Computed values

[r2SCAN + Kubo-Greenwood on PBEsol geometries] Ni3Al (Pm-3m), randomly placed Ni atoms on Al sites, 5.8 per 100 lattice sites, or 23% of the Al sites, begun with parallel moments, atoms at rest, averaged over directions (remark: the extrapolation to zero broadening is over 20% unsure; spin-orbit coupling, which is left out, would probably raise it; functionals differ widely on it; any ferromagnetism of this host is weak, and may not be real; this functional tends to overestimate metals' moments): ρ0↑ (↑ = spin parallel to the starting moments) = 33 uOhm cm, ρ0↓ (↓ = spin antiparallel to the starting moments) = 120 uOhm cm
[DD-PBE0 on HSE06 geometries] zincblende Si0.5Ge0.5, P-for-Ge substitution next to a Sb-for-Si substitution, an ordered alloy, charge +1, spin 1/2, about C3v symmetry, nucleus: Si with 4 Ge at 2.38 to 2.40 Å, 6.44 Å from the atom with the most spin, mean of 3 alike: spin density integrated over the atom's Voronoi cell = 0.020 electrons
[RPBE on r2SCAN geometries] single-layer WSe2, one impact of a neutral 50 eV Ar atom, polar angle 0°, aim offset 0.1 Å from the middle of the largest open gap between the top atoms, incoming line 1.81 Å from Se (top) and 1.94 Å from Se (top), 0 K substrate, at the moment the projectile feels the largest force (remark: not checked against measurements; one trajectory, not a mean): system potential energy measured from that of the unperturbed target and the free projectile = 15.32 eV
[DD-r2SCAN] cubic yttrium oxide, N-for-O substitution next to a N-for-O substitution, lowest-energy structure taken separately for each charge (remark: the supercell may bias an open shell's anisotropy; not checked against measurements): lowest (most negative or least positive) strain derivative of the formation energy among defect orientations, (001) biaxial tension, charge state +2, Fermi level at the valence band maximum = -129 meV/%, largest (most positive) strain derivative of the formation energy among defect orientations, (001) biaxial tension, charge state +2, Fermi level at the valence band maximum = 43 meV/%, strain derivative of the defect formation energy for uniaxial stress along [110] (tensile strain positive), charge state +2, EF at the VBM, minimum over defect orientations = -52 meV/%, maximum strain derivative of the defect formation energy over orientations, uniaxial tension along [110], charge state +2, Fermi level at the VBM = 53 meV/%
[r2SCAN with HSE06 band edges] ordered Ga0.25Al0.75P (P-43m), Pb-for-Ga substitution, ordered alloy, at the chemical-potential limit that minimizes the defect formation energy, μ_Pb = -0.04 eV and μ_Ga = -1 eV referenced to the elements (remark: not checked against measurements): defect formation energy ΔHD,q (q = +1, EF = EV) = -0.27 eV, defect formation energy ΔHD,q (q = -1, EF = EV) = 3.53 eV
[BEEF-vdW on rev-vdW-DF2 geometries] bare GeO2(110) in the rutile structure, ordered monolayer of the phosphonic acid C4H11O3P (R-PO(OH)2 → RPO3H* + H*, R = butyl, H* on a surface anion) (remark: not checked against measurements; sensitive to the slab's thickness; a small difference, which magnifies errors; at one density or more, not every molecule is bonded to the surface; at one density or more, protons moved, so the layer isn't quite the equation's product; at one density or more, a proton has passed between the heads, so the equation gives their average form): energy change per molecule added on taking the packing density from 3.74 to 4.20 per nm² (negative if energy is released) = -0.5 eV
[rev-vdW-DF2] reaction MoH2(EtCp)2* + O* → MoH2(EtCp)* + cyclo[C(CH2CH3)(O)CHCHCHCH]* on Mo(110) precovered with 9.1 O per nm², supercell area of 1.75 nm² (remark: this method missed its lab check on clean surfaces' barriers; an adsorbate's ring lies on the surface, and has nearly left its metal; the barrier may be too low, as DFT didn't follow the whole path; DFT didn't follow the whole path): transition-state energy relative to the separately adsorbed reactants = 1.85 eV
[LAK on r2SCAN geometries] amorphous In-Ga oxide (In:Ga = 3:1), O atom (bonded to 2 In and 2 Ga; 2.56 Å from the defect) at an O vacancy holding one H (charge -1; as H on metal; the missing O was bonded to 3 In and 1 Ga; nearest metals In at 1.9 Å, In at 2.0 Å, Ga at 2.1 Å, In at 2.7 Å and Ga at 3.7 Å) (remark: such values missed their lab check; a learned potential made the glass; it may ionize in a larger cell; metals trap two of the electrons, and in HSE06 such forms are almost never as stable as charge +1): ¹⁷O quadrupole coupling constant (C_Q) = 1.88 MHz